With r2SCAN, we obtain for L12 Pt<sub>3</sub>Tm (remark: 4f moments left out) a net spin moment of 0.00 μ_B/atom. Calculations on Cs<sub>3</sub>I<sub>6</sub>Y (R-3, no. 148) with r2SCAN+rVV10 yield a volume per atom of 52.6 Å³ per atom.